Y₃Al₂InN₆ in C2/m, monoclinic by r²SCAN (remark: without LO-TO splitting) → ω_max(Γ) 687 cm⁻¹
MgRu₂Ge₂ in I4/mmm, tetragonal by GGA-PBEsol (remark: without LO-TO splitting) → ω_max(Γ) 293 cm⁻¹
NbAl in Fd3̄m, cubic by vdW-DF2 (remark: without LO-TO splitting) → ω_max(Γ) 275 cm⁻¹
CuRh₂Al₄ in Cmmm, orthorhombic by GGA-PBEsol (remark: without LO-TO splitting) → ω_max(Γ) 374 cm⁻¹
CdSn₃TeSSe₂ in Amm2, orthorhombic, lattice fixed to that of CdZn₃TeSSe₂ by SevenNet-0 (machine-learned potential) (remark: without LO-TO splitting) → ω_max(Γ) 278 cm⁻¹
Pb₆S₃SeTe₂ in C2/m, monoclinic, [010], [100] shear strain component = +3.6% by GGA-PBEsol (remark: without LO-TO splitting) → ω_max(Γ) 196 cm⁻¹
LiMgPtBi in F4̄3m, cubic by rev-vdW-DF2 (remark: without LO-TO splitting) → ω_max(Γ) 290 cm⁻¹
Al₄PNSb₂ in Amm2, orthorhombic by PET-OMat-S (machine-learned potential) (remark: without LO-TO splitting) → ω_max(Γ) 540 cm⁻¹